First-principles data

an adlayer of NO on Ru(10-15) (1.35 nm² cell) was studied in optB88-vdW//rev-vdW-DF2, where its mean adsorption energy (per adsorbate, negative for favorable adsorption) at a surface density of 11.8 nm⁻² equals -2.61 eV, its mean adsorption energy (per adsorbate, negative for favorable adsorption) at a surface density of 13.3 nm⁻² equals -2.45 eV, its mean adsorption energy (per adsorbate, negative for favorable adsorption) at a surface density of 14.8 nm⁻² equals -2.31 eV and its mean adsorption energy (per adsorbate, negative for favorable adsorption) at a surface density of 17.7 nm⁻² equals -1.88 eV.
Within RPBE//rev-vdW-DF2, Ir(111) slab with a C2H4 adsorbate layer (1.03 nm² of surface per periodic cell) is found to have a mean adsorption energy (per adsorbate, negative for favorable adsorption) at a surface density of 1.0 nm⁻² of -0.61 eV, a mean adsorption energy (per adsorbate, negative for favorable adsorption) at a surface density of 1.9 nm⁻² of -0.56 eV, a mean adsorption energy (per adsorbate, negative for favorable adsorption) at a surface density of 2.9 nm⁻² of -0.53 eV, a mean adsorption energy (per adsorbate, negative for favorable adsorption) at a surface density of 3.9 nm⁻² of -0.50 eV, a mean adsorption energy (per adsorbate, negative for favorable adsorption) at a surface density of 4.8 nm⁻² of -0.31 eV and a mean adsorption energy (per adsorbate, negative for favorable adsorption) at a surface density of 5.8 nm⁻² of -0.16 eV.
an adlayer of tmeda on Co/Si-terminated CoSi2(110) (1.21 nm² cell, tmeda: tetramethylethylenediamine) was studied in rev-vdW-DF2 (remark: not checked against measurements), where its mean adsorption energy (per adsorbate, negative for favorable adsorption) at a surface density of 0.8 nm⁻² equals -1.50 eV, its mean adsorption energy (per adsorbate, negative for favorable adsorption) at a surface density of 1.6 nm⁻² equals -1.31 eV and its mean adsorption energy (per adsorbate, negative for favorable adsorption) at a surface density of 2.5 nm⁻² equals -1.02 eV.
Within optB88-vdW//rev-vdW-DF2, Mo(321) slab with an AlF adsorbate layer (1.11 nm² of surface per periodic cell) (remark: not checked against measurements) is found to have a mean adsorption energy (per adsorbate, negative for favorable adsorption) at a surface density of 0.9 nm⁻² of -2.96 eV, a mean adsorption energy (per adsorbate, negative for favorable adsorption) at a surface density of 5.4 nm⁻² of -3.10 eV, a mean adsorption energy (per adsorbate, negative for favorable adsorption) at a surface density of 10.8 nm⁻² of -2.99 eV, a mean adsorption energy (per adsorbate, negative for favorable adsorption) at a surface density of 12.6 nm⁻² of -2.90 eV, a mean adsorption energy (per adsorbate, negative for favorable adsorption) at a surface density of 14.4 nm⁻² of -2.80 eV and a mean adsorption energy (per adsorbate, negative for favorable adsorption) at a surface density of 16.2 nm⁻² of -2.74 eV.